Ca$_2$YMoO$_6$ in C2/m | r²SCAN+U | volume 13.2 Å³/atom
LiLaSn$_2$ in Cmcm | DFT (r2SCAN) | volume 25.3 Å³/atom